Calculated properties

According to PBEsol, Mg$_{3}$NiO$_{4}$ (Pm$\bar{3}$m, #221) (-1.5% uniaxial strain along [110]) has a highest zone-center phonon frequency of the computed cell of 559.8 cm-1, a max. atomic spin moment m$_{s}$ of 1.275 μB, an energy relative to the unstrained structure of 1.945 meV/atom and a uniaxial stress (+ tensile, − compressive) of -4.587 GPa.